Calculated properties

| Compound | Method | Remark | Result |
|---|---|---|---|
| Si-terminated NbSi2(10-12) with one Nb atom 3.3 Å below the surface replaced by Ti | r²SCAN+rVV10 on rescaled rev-vdW-DF2 geometries | the same calculation in rev-vdW-DF2 missed its lab check on pure metals | substitution energy (Ti taken from solid Ti, Nb returned to solid Nb) -0.01 eV; segregation energy (from the like site 4.1 Å deep, negative if this site is favored) -0.12 eV |
| phosphorus incorporated at one Si lattice site 1.9 Å beneath the TaSi2(10-12) surface (Si-terminated) | r²SCAN+rVV10 on rescaled rev-vdW-DF2 geometries | the same calculation in rev-vdW-DF2 missed its lab check on pure metals | substitution energy (P taken from gaseous PH3 minus 3/2 H2, Si returned to solid Si) -0.47 eV; segregation energy (from the like site 4.2 Å deep, negative if this site is favored) -0.23 eV |
| Br substituting for one Mo atom 4.0 Å beneath the stepped Mo(321) surface | RPBE on rescaled rev-vdW-DF2 geometries | the same calculation in rev-vdW-DF2 missed its lab check on pure metals | substitution energy (Br taken from gaseous HBr minus ½ H2, Mo returned to solid Mo) 4.24 eV |
| substitutional In at a site 4.4 Å below the W(110) surface | BEEF-vdW on rescaled rev-vdW-DF2 geometries | the same calculation in rev-vdW-DF2 missed its lab check on pure metals | substitution energy (In taken from gaseous InH3 minus 3/2 H2, W returned to solid W) 0.04 eV |